Q: What does LAK give for CoHf2Pd (Amm2) (remark: doubtful: it includes the strain energy of another functional's geometry)?
A: The enthalpy of formation is -0.28 eV/atom.

Q: What does r2SCAN+SOC give for A-Gd2O3?
A: The magnetization M is 2.79 μB/atom.

Q: What does GLLB-SC give for CdMg2SSe3Zn (Cm) (1 + 1 superlattice)?
A: The CBM effective mass is 0.17 m_0.

Task: estimate the MACE-MPA-0 (machine-learned potential) result for AsCuGeS (R3m).
Answer: enthalpy of formation -0.23 eV/atom

Task: estimate the PET-MAD-S 1.6 (machine-learned potential) result for CdMgNSc (P2/c) (2 + 2 superlattice).
Answer: V/N 17.7 A^3/atom

Task: estimate the HSE06 result for CoSi (C2/m).
Answer: calculated electronic band gap 0.00 eV

Q: What does TPSS give for L10 IrTi?
A: The enthalpy of formation is -0.85 eV/atom.

Task: estimate the vdW-DF3-opt2 result for ε-OTi.
Answer: DOS near E_F (about ±0.4 eV) 0.260 states/eV per atom

Q: What does MACE-MPA-0 (machine-learned potential) give for As4GeHg2Sn (I-4)?
A: The ω_max(Γ) of the simulation cell is 216.3 1/cm.

Q: What does SevenNet-0 (machine-learned potential) give for Al2CoSc4Zn (R-3m)?
A: The V/N is 18.2 A^3/atom.

Task: estimate the PBEsol result for NaCuMnTeSe (P3m1) (1 + 1 superlattice).
Answer: isotropic shear modulus μ (Hill approximation) 16.86 GPa, E_VRH 44.05 GPa, C11 71.03 GPa, C12 32.46 GPa, C13 21.79 GPa and C33 53.24 GPa

Task: estimate the PBEsol result for Ru3Ta2Ti2W (P4/mmm) (4 + 4 superlattice).
Answer: enthalpy of formation -0.41 eV/atom

Task: estimate the MACE-MPA-0 (machine-learned potential) result for Ir2PdPt2V (C2/m) (1 + 1 superlattice).
Answer: V/N 14.7 A^3/atom

Task: estimate the MS0 result for Au5Cr (Cmmm).
Answer: magnetization M 0.73 μB/atom

Task: estimate the rev-vdW-DF2 result for Pb2Sn2TeSSe2 (Cm) (2 + 2 superlattice).
Answer: enthalpy of formation -0.46 eV/atom

Q: What does PET-MAD-S 1.6 (machine-learned potential) give for BaCu2Ge4Sr (Amm2) (1 + 1 superlattice)?
A: The V/N is 21.6 A^3/atom.